Formula & Symmetry & System & Theory & Remark & Substitution energy [eV] \\
\hline
Nb1 S4 W1 & R3m & Se_S (site 3 of 8), substitution level 1/24 & PET-OMat-S (machine-learned potential) & doubtful: it includes the strain energy of another functional's geometry & 0.34 \\
RbMo3S3 & P63/m & K substituting for Rb, 1 in 4 & PBEsol & - & 0.10 \\
C2 Hf1 Si1 & P-4m2 & Sb_Si, substitution level 1/8 & vdW-DF3-opt1 & - & 2.11 \\
Pb5 Se7 Sn2 & P-1 & Sb_Sn, substitution level 1/4 & r2SCAN & doubtful: it includes the strain energy of another functional's geometry & 1.05 \\
Cl3 Fr1 Mn1 & P63/mmc & Bi_Mn, substitution level 1/6 & PBEsol & - & 1.77 \\
chalcopyrite silver aluminium diselenide & - & Sc_Al, substitution level 1/10 & LDA & doubtful: it includes the strain energy of another functional's geometry & -1.30 \\
C2 O1 Ti3 & C2/m & Mo_Ti (site 1 of 2), substitution level 1/18 & r2SCAN+SOC & doubtful: it includes the strain energy of another functional's geometry & 2.25 \\
Ge7 S2 Se4 Te1 & R3m & As_Te, substitution level 1/4 & r2SCAN & - & 0.22 \\
Mo1 S8 V1 W2 & Imm2 & As_S (site 3 of 4), substitution level 1/16 & r2SCAN-L & doubtful: it includes the strain energy of another functional's geometry & 2.16 \\
Sn1 Ti3 & Pm-3m & Li_Sn, substitution level 1/8 & r2SCAN & - & 2.40 \\
Au4 Ca5 In1 & P4/mmm & Pt_Au (site 2 of 2), substitution level 1/16 & PBEsol & - & -0.09 \\
delafossite silver aluminium oxide & R-3m & Hg_Al, substitution level 1/7 & rev-vdW-DF2 & doubtful: it includes the strain energy of another functional's geometry & 9.37 \\
Ir1 Nb6 W1 & Amm2 & Sn_Nb (site 1 of 4), substitution level 1/24 & PET-OMat-S (machine-learned potential) & - & 0.54 \\
lutetium monosilicate (Lu2SiO5) & P21/c & Cu_Si, substitution level 1/4 & r2SCAN & - & 9.74 \\
Ag1 Co3 Cu2 & Cm & Rh_Co (next to 4 Ag, 5 Co and 3 Cu), substitution level 1/18 & r2SCAN & - & -0.25 \\
La1 N3 Ta1 Zr1 & P21/m & C_N (4-fold site), substitution level 1/12 & HSE06 & - & 2.22 \\